Crystal, Symmetry, Case, Theory, Remark, Surface energy per unit area [J/m2]
In3GeO6, "R-3, #148", (0001) slab, r²SCAN, -, 0.59
HfNb6Mo2, "C2/m, #12", (101) slab, r²SCAN, -, 2.46
Ir3Se8, R-3, (11-20) surface, r2SCAN+rVV10, -, 1.01
Mn3Pt7, "C2/m, #12", (100) slab, r²SCAN, -, 1.76
Ta3Ru4Cu, "Im-3m, #229", (211) slab, r²SCAN, -, 2.85
Ba2PBr, "R-3m, #166", (0001) slab, r2SCAN+rVV10, may be polar, 0.82
Sr8Ca18MgO27, "R-3m, #166", (01-12) slab, r²SCAN, -, 0.65
Ti3TaAl2C2, "P3m1, #156", (01-11) slab, r2SCAN+rVV10, -, 2.58
Ti5Cu3, P4/mmm, (104) surface, r²SCAN, -, 1.99
Ir3AsSe7, R3, (3-2-12) surface, r2SCAN+rVV10, may be polar, 1.27
In24Al7SbN32, "P1, #1", (-111) slab, r²SCAN, -, 1.40
HgZn3Se4, P-43m, (310) surface, r²SCAN, perhaps lowered by a distortion, 0.42
LiNi2O4, "Imma, #74", (001) slab, r²SCAN, may be polar, 1.16
TbGeBi, "Cmcm, #63", (010) slab, r2SCAN+rVV10, -, 0.62
MnFe3Si4, "R3, #146", (2-1-13) slab, r²SCAN, -, 2.08
Ge4TeSe3, "Pmn21, #31", (310) slab, r2SCAN+rVV10, -, 0.34
MnFe2Ge3, "Cmmm, #65", (110) slab, r²SCAN, -, 1.41
FeCo6Al3, "P21/m, #11", (001) slab, r²SCAN, -, 2.58
tetracyanoethylene, "P21/c, #14", (30-2) slab, r2SCAN+rVV10, -, 0.17
ZrRuAs, P-62m, (10-11) surface, r2SCAN+rVV10, -, 2.02
LuTa3O9, "P21/m, #11", (101) slab, r²SCAN, may be polar, 2.00
Y11Pd4Cd9, Cmmm, (120) surface, r²SCAN, -, 1.15
Sn2Te3, "R-3m, #166", (0001) slab, r²SCAN, -, 0.06
Y2Sc3Rh2, "C2/m, #12", (001) slab, r²SCAN, -, 1.18